Computed values

1. BeZn4S4Se [Imm2]: PBEsol V/N 18.7 Å³/atom
2. AlGaPSb [P3m1, no. 156]: LDA (remark: doubtful: the gap is so narrow that the bands may be inverted) electron band mass 0.19 m_0